Computed values

amorphous SiO2 with 1.4 free OH per nm², etch step (*O)Si(OH)3 + H2O(g) → *OH + Si(OH)4(g) (H2O breaking the last Si-O back bond; once the site has reacted with 2 H2O), at the Si that starts bonded to O at 1.61, O at 1.63, O at 1.63 and O at 1.63 Å, whose 1.63 Å bond breaks, 1.45 nm² cell | r2SCAN+rVV10 (remark: this method missed its lab check on barriers; one patch of a glass that a learned potential made; one site of one small amorphous model; the reference surface relaxed to a lower form; the surface is metastable, as it has a lower form) | activation energy E$_a$ with respect to the adsorbed reactant state 1.49 eV | ΔE$_{TS}$ vs. isolated reactants 0.80 eV | reverse barrier from the adsorbed products 1.08 eV | overall E$_a$ (max. rise from any state to a later one, incl. desorption) 1.68 eV